Computed values

r²SCAN gives interstitial N in Zr3RuO (Cmcm) a relaxation volume Ω_rel of an interstitial nitrogen atom of 5.6 Å³ and a M_tot(host cell + one N atom) − M_tot(host cell) of 0.00 μB.

r²SCAN gives interstitial N in Zr5C3N2 (R-3m) a relaxation volume Ω_rel of an interstitial nitrogen atom of 9.5 Å³ and a M_tot(host cell + one N atom) − M_tot(host cell) of 0.00 μB.